Calculated properties

r²SCAN run on RbSCN (space group Cm) finished: density = 2.13 g/cm³, cohesive energy = 4.53 eV/atom
r²SCAN run on Fe2TiSi (space group Fm-3m) finished: density = 6.93 g/cm³, energy above competing phases = -39 meV/atom, cohesive energy = 5.20 eV/atom
PBE run on SnRu2S4 (space group Fd-3m) finished: density = 5.40 g/cm³, energy above competing phases = 180 meV/atom, cohesive energy = 4.46 eV/atom, states at Fermi level = 0.43 per eV per atom
r2SCAN+D4 run on N2S3O2 (space group C2/c) finished: density = 2.12 g/cm³, energy above competing phases = 317 meV/atom
r2SCAN+rVV10 run on MnFeCoSi (space group F-43m) finished: density = 7.69 g/cm³, energy above competing phases = 61 meV/atom, cohesive energy = 4.88 eV/atom, states at Fermi level = 0.30 per eV per atom
r2SCAN+rVV10 run on PdPt2I6 (space group P-1) finished: density = 7.17 g/cm³, energy above competing phases = 22 meV/atom, cohesive energy = 3.00 eV/atom
r2SCAN+U+rVV10 run on CsFeI4 (space group Pnma) finished: density = 4.22 g/cm³, energy above competing phases = 49 meV/atom
r²SCAN run on Ca5Y4O11 (space group C2/m) finished: density = 4.31 g/cm³, energy above competing phases = 55 meV/atom, cohesive energy = 6.40 eV/atom
r²SCAN run on BaRh6Sb4 (space group P-6m2) finished: density = 9.95 g/cm³, cohesive energy = 4.64 eV/atom, states at Fermi level = 0.55 per eV per atom
r2SCAN+D4 run on SbAsS2F2 (space group Pmc2_1) finished: density = 4.05 g/cm³, energy above competing phases = 86 meV/atom
r2SCAN+rVV10 run on ZnGaAlTe4 (space group I-4) finished: density = 5.30 g/cm³, energy above competing phases = 8 meV/atom, cohesive energy = 3.13 eV/atom
r2SCAN+rVV10 run on Li2InAlS4 (space group I-4) finished: density = 2.81 g/cm³, cohesive energy = 4.04 eV/atom
r²SCAN run on YMn2Co3 (space group P6/mmm) finished: density = 6.96 g/cm³, cohesive energy = 4.21 eV/atom, states at Fermi level = 0.63 per eV per atom
r2SCAN+rVV10 run on YMn4Ni2Ge2 (space group I4/mmm) finished: density = 6.76 g/cm³, energy above competing phases = 41 meV/atom, cohesive energy = 4.44 eV/atom, states at Fermi level = 0.24 per eV per atom
r²SCAN run on CuAsO4 (space group C2/c) finished: density = 4.73 g/cm³, cohesive energy = 3.95 eV/atom
r2SCAN+rVV10 run on CsLuHf2O6 (space group Immm) finished: density = 7.31 g/cm³, cohesive energy = 7.10 eV/atom
r2SCAN+rVV10 run on BaMn2Si2 (space group I4/mmm) finished: density = 4.93 g/cm³, cohesive energy = 4.17 eV/atom, states at Fermi level = 0.208 per eV per atom
r²SCAN run on KPt4P (space group P-1), no spin finished: density = 9.19 g/cm³, cohesive energy = 4.80 eV/atom, states at Fermi level = 0.274 per eV per atom
r2SCAN+U run on K2Ra2V3F12 (space group P3m1) finished: density = 5.21 g/cm³, energy above competing phases = 43 meV/atom
PBE run on Mo2IrB2 (space group Pnnm) finished: density = 11.89 g/cm³, energy above competing phases = 38 meV/atom, cohesive energy = 6.91 eV/atom, states at Fermi level = 0.51 per eV per atom
r²SCAN run on Hf2CoNi (space group Fm-3m) finished: density = 12.44 g/cm³, cohesive energy = 5.90 eV/atom, states at Fermi level = 0.70 per eV per atom
r2SCAN+rVV10 run on Rb2ZrSnS4 (space group C2/c) finished: density = 4.02 g/cm³, energy above competing phases = 2 meV/atom, cohesive energy = 4.36 eV/atom
PBE run on BaTm2O4 (space group Fd-3m) finished: density = 7.45 g/cm³
r²SCAN run on VCoB2 (space group Pnma) finished: density = 6.43 g/cm³, energy above competing phases = 107 meV/atom, cohesive energy = 5.94 eV/atom, states at Fermi level = 0.59 per eV per atom